First-principles data

Ca4Cd2As2BiSb (Cm) by GLLB-SC => mean electron mass 0.12 m_e
CsFeF6 (R-3m) by mTASK => net moment 0.38 μB/atom
Al4InGaP4As2 (Cm), uniaxial strain ∥ [001]: +4.5% by DFT (r2SCAN) => hole mass (harmonic mean over directions) 0.264 m_e, energy relative to the unstrained cell 16.61 meV/atom, uniaxial stress, positive in tension 5.423 GPa
MoH3F3 (R3m), at 4 GPa by r2SCAN+D3(BJ) => hole mass (harmonic mean over directions) 1.568 m_e
AuPSe2 (Pm) by PBEsol+D3(BJ) => density of states within about 0.2 eV of the Fermi level 0.137 states/eV per atom
MnCu14Al (P4/mmm) by SevenNet-l3i5 (machine-learned potential) => lowest optical phonon at the zone centre (negative if imaginary) 91.63 cm⁻¹
Rb2MgZnF6 (Fm-3m) by TASK => mean electron mass 0.62 m_e
K2NbCl2Br4 (C2/m), at 1 GPa by MS-B86bl => calculated band gap 0.00 eV
Rh3IrAl4 (P4/mmm), at 2.5 GPa by WC => calculated band gap 0.00 eV
rock-salt yttrium monotelluride by SOGGA11 => density of states within about 0.2 eV of the Fermi level 0.567 states/eV per atom, mean Fermi velocity 8.122 10⁵ m/s
rhombohedral perovskite BiAlO3, +2% (10-10) biaxial strain by MACE-MPA-0 (machine-learned potential) => volume 11.9 Å³/atom
Co2NiCu3 (P3m1) by EAM (force field) => elastic constant C44 46.07 GPa, Poisson's ratio (Hill average) 0.313, longitudinal speed of sound in a polycrystal 5.009 km/s, transverse speed of sound in a polycrystal 2.615 km/s, elastic Debye temperature 385.8 K